Computed values

Task: estimate the GGA-PBE result for AuAg$_2$Sn$_2$ (Aea2, orthorhombic) (remark: doubtful: it includes the strain energy of another functional's geometry).
Answer: formation energy 0.1 eV per atom

Q: What does HSE06@PBE give for AgCd$_2$InS$_4$ (Pmn2$_1$, orthorhombic) (constrained to the AgCd$_2$GaS$_4$ lattice)?
A: The computed band gap is 1.9 eV.

Task: estimate the PBE+D3(BJ) result for MgGeO3 (P4mm) (at 1.5 GPa).
Answer: change in volume -1.377 %

Task: estimate the MACE-MPA-0 (machine-learned potential) result for TaMnB$_2$ (Amm2, orthorhombic) ((010)-plane biaxial strain: +0.75%) (remark: doubtful: it relaxed to a cell whose proportions differ from the given one's by over 8%).
Answer: volume 10 Å³ per atom